Calculated properties

Within DFT-PBEsol, In2GaAl2As5 (Cm) is found to have a cell length a of 13.68 Å, a unit-cell edge length b of 4.126 Å, a lattice constant c of 10.12 Å, a theoretical density of 4.864 g cm⁻³, a mean nearest-neighbour distance of 2.490 Å and a lattice angle β of the conventional cell of 119.5 deg.
Rb3Sb2Cl9 (P321, #150) (at the lattice parameters of Cs3Sb2Cl9) was studied in DFT-PBEsol (remark: without LO-TO splitting), where its highest-frequency Γ mode without LO–TO splitting equals 297 cm⁻¹.